LDA predicts that the scandium zirconium titanium oxide Sc4Zr2TiO12 (R-3) (remark: doubtful: it includes the strain energy of another functional's geometry) has an energy of mixing from Sc4Ti3O12 and Sc4Zr3O12 in the R-3 structure of 21.18 meV/atom.